We ran DFT-r2SCAN on tetragonal Ru$_3$Ta$_4$O$_{14}$ in P4$_2$/mnm and found that its theoretical electronic band gap is 0.00 eV.
We ran r2SCAN+rVV10 on cubic Ni$_2$Cd$_3$Ge in Fd-3m and found that its net magnetic moment μ is 0.00 μ_B/atom.
When NaGa2Hf2N5 in P63mc is calculated with DFT-r2SCAN, the theoretical electronic band gap is 1.43 eV.
When Li8Hf3TiN8 in Pm is calculated with DFT-HSE06, the theoretical band gap with SOC is 2.53 eV.
We ran r2SCAN+rVV10 on RhPdAuIn2 in Cmmm and found that its E$_{form}$ is -0.40 eV atom⁻¹.
We ran r2SCAN+rVV10 on Ca2MgSnTe4 in R-3m and found that its shear modulus of elasticity is 26 GPa and its tensile modulus is 66 GPa.
We ran r2SCAN+U, scaled to measurement on orthorhombic MgScO(BO$_3$) in Pnma and found that its E$_{em}$(Mn²⁺) from r²SCAN+U is 1.85 eV.
We ran DFT-r2SCAN on the (021) surface of GdLuO3 in Pnma and found that its surface formation energy is 1.46 J/m².
When rhombohedral Cu$_7$Sn$_6$Bi$_3$ in R-3m is calculated with DFT-r2SCAN, the shear modulus of elasticity is 30 GPa and the tensile modulus is 81 GPa.
We ran r2SCAN+rVV10 on Pr32RuBi15Sb15Te in Pm-3m and found that its shear modulus of elasticity is 34 GPa and its tensile modulus is 86 GPa.
When the (111) surface of BaSc2Te4 in P2/m is calculated with DFT-r2SCAN, the surface formation energy is 0.27 J/m².
When rhombohedral SrLaMgAsO$_6$ in R3 is calculated with DFT-r2SCAN, the net magnetic moment μ is 0.00 μ_B/atom.
When orthorhombic CaPrGe$_3$(150) surface in Cmcm is calculated with DFT-r2SCAN, the surface formation energy is 0.65 J/m².
When tetragonal Na$_4$RhH$_5$(100) surface in I4/m is calculated with r2SCAN+rVV10 (remark: perhaps lowered by a distortion), the surface formation energy is 0.21 J/m².
We ran r2SCAN+rVV10 on tetragonal Mg$_3$ZnO$_4$ in I4/mmm and found that its E$_{form}$ is -2.67 eV atom⁻¹.
We ran DFT-r2SCAN on rhombohedral La$_{12}$Sn$_3$TcO$_{24}$ in R-3 (remark: the magnetic order is undecided) and found that its net magnetic moment μ is 0.12 μ_B/atom.